We ran DFT-r2SCAN on Pd1 Sc1 Se3 Y1 (Cmcm, orthorhombic) and found that its mean atoms-in-molecules (AIM) basin volume for Y is 15.3 Å³, its mean atoms-in-molecules (AIM) basin volume for Pd is 19.5 Å³, its mean atoms-in-molecules (AIM) basin volume for Sc is 11.0 Å³ and its mean atoms-in-molecules (AIM) basin volume for Se is 26.8 Å³.